DFT results

amorphous indium gallium oxide with an atomic In:Ga ratio of 1:2, Ga atom (bonded to 5 O; 2.56 Å from the defect) at an O vacancy holding one H (charge -1; as H on metal; the missing O was bonded to 1 In and 2 Ga; nearest metals Ga at 1.5 Å, In at 1.6 Å, Ga at 2.3 Å, Ga at 3.3 Å and In at 3.4 Å) / LAK on r²SCAN geometries (remark: such values missed their lab check; a learned potential made the glass; metals trap two of the electrons, and in HSE06 such forms are almost never as stable as charge +1) / gallium-71 quadrupolar coupling C_Q: -13.3 MHz
aqueous species Bi(C2H8N2)2(H2O)4³⁺, distorted dodecahedral, singlet, ligand bound by 4 amine N; ligand, in any protonation state: ethylenediamine / ωB97M-V/SMD//B3LYP-D4 with no outer waters / E_HOMO: -10.020 eV / E(LUMO) (may correspond to a diffuse state): 0.411 eV / Gibbs energy of solvation in a continuum solvent: -1651.9 kJ mol⁻¹ / molecular dipole moment referenced to the center of mass: 2.00 D